First-principles data

* Hf3VC2As2 (P3m1), neutral H interstitial, 32-atom cell, from the pure elements: SCAN+rVV10 (remark: doubtful: it includes the strain energy of another functional's geometry) defect formation enthalpy ΔH_f 0.39 eV
* tetragonal GeNbSi3W (P4mm), neutral W vacancy (VW), 24-atom cell, from the pure elements: vdW-DF3-opt1 defect formation enthalpy ΔH_f 3.44 eV
* orthorhombic Rh5V3 (Amm2), neutral vanadium vacancy (Vac(V)) (site 1 of 3), 32-atom cell, Rh-rich: DFT (PBEsol) defect formation enthalpy ΔH_f 1.96 eV
* rhombohedral AlGa2Rh4Y (R-3m), neutral Al-on-Rh antisite defect (AlRh) (14-fold site), 32-atom cell, from the pure elements: SOGGA (remark: doubtful: it includes the strain energy of another functional's geometry) defect formation enthalpy ΔH_f 1.33 eV